When the recoil ejection of H from the surface of (111)-oriented Si slab with one Si-H bond per top atom, to which 3.5 HF per nm² is then added (kick along the outward normal to the H atom, which has 1 H-Si bond to the surface and is outermost, 1.15 nm² cell at 0 K) is calculated with RPBE on r2SCAN geometries (remark: the same calculation in r2SCAN missed its lab check on differences between elements' cohesive energies), the neutral H removal energy at frozen geometry is 3.71 eV.

We ran HSE06 on r2SCAN geometries on the recoil ejection of Br from the surface of HBr-dosed clean amorphous InGaZnO4, 6.0 HBr/nm² (kick along the outward normal to the Br atom, which has 1 Br-Zn bond to the surface and is outermost, 1.16 nm² cell at 0 K) (remark: not checked against measurements; a learned potential made the glass) and found that its neutral Br removal energy at frozen geometry is 3.97 eV.

We ran r²SCAN on the recoil ejection of Si from the surface of (100) face of Si0.5Ge0.5 with a dimer reconstruction of 2×1 periodicity and one chemisorbed hydrogen per dimer atom (kick along the outward normal to the Si atom, which has 3 Si-Ge and 1 Si-Si bonds to the surface and lies 2.69 Å below the highest atom, 1.22 nm² cell at 0 K) (remark: not checked against measurements) and found that its neutral Si removal energy at frozen geometry is 8.53 eV.

We ran PBEsol on r2SCAN geometries on the recoil ejection of MoF from the surface of initially bare Mo(100), then modified (added F: 7.6 per nm²) (kick along the outward normal to the group MoF as a whole with ligands that it shared with its neighbours, which has 8 Mo-Mo and 1 F-Mo bonds to the surface and whose Mo lies 1.60 Å below the highest atom, 0.79 nm² cell at 0 K) (remark: the same calculation in r2SCAN missed its lab check on differences between elements' cohesive energies) and found that its ΔE for removal of neutral MoF to infinity (all atoms frozen) is 8.39 eV.